Simulation summary

Within r2SCAN with independent particles and HSE06's gap, at long wavelengths, Tl₂MgO₄ (thallium magnesium oxide) (space group P4₁22, no. 91) (gap: HSE06, wavelength: 808, thickness: 500) is found to have a static refractive index in the independent-particle approximation of 2.35 and a Δn(ω→0) in the IPA of 0.014. Cs₂InAsCl₆ (space group Fm3̄m, no. 225) (gap: own, wavelength: 589, thickness: 500) was studied in r2SCAN+rVV10 with independent particles and r2SCAN+rVV10's gap, at long wavelengths, where its static refractive index in the independent-particle approximation equals 3.06 and its Δn(ω→0) in the IPA equals 0.000. Within r2SCAN+rVV10 with independent particles and HSE06's gap, at long wavelengths, Cs₂Rb₂BiH (cesium rubidium bismuth hydride) (space group Cmc2₁, no. 36) (gap: HSE06, wavelength: 589, thickness: 500) is found to have a static refractive index in the independent-particle approximation of 2.54 and a Δn(ω→0) in the IPA of 0.073. La₂YMn₃P₃O₃ (space group Pmmn, no. 59) (gap: own, wavelength: 589, thickness: 500) was studied in r2SCAN with independent particles and r2SCAN's gap, at long wavelengths, where its static refractive index in the independent-particle approximation equals 3.10 and its Δn(ω→0) in the IPA equals 0.471. Within r2SCAN with independent particles and HSE06's gap, at long wavelengths, Ca₂RhNbO₆ (calcium rhodium niobium oxide) (space group P2₁/c, no. 14) (gap: HSE06, wavelength: 589, thickness: 500) is found to have a static refractive index in the independent-particle approximation of 2.50 and a Δn(ω→0) in the IPA of 0.065. Within PBE with independent particles and HSE06's gap, at long wavelengths, PmLuO3 (space group Cm) (gap: HSE06, wavelength: 589, thickness: 500) is found to have a static refractive index in the independent-particle approximation of 2.05 and a Δn(ω→0) in the IPA of 0.043. Within r2SCAN with independent particles and HSE06's gap, at long wavelengths, beryllium carbonate (BeCO₃) (space group P3₁21, no. 152) (gap: HSE06, wavelength: 589, thickness: 500) is found to have a static refractive index in the independent-particle approximation of 1.64 and a Δn(ω→0) in the IPA of 0.001. Within r2SCAN+rVV10 with independent particles and HSE06's gap, at long wavelengths, KNbSe₂ (potassium niobium selenide) (space group P6₃/mmc, no. 194) (gap: HSE06, wavelength: 589, thickness: 500) is found to have a static refractive index in the independent-particle approximation of 3.30 and a Δn(ω→0) in the IPA of 0.808.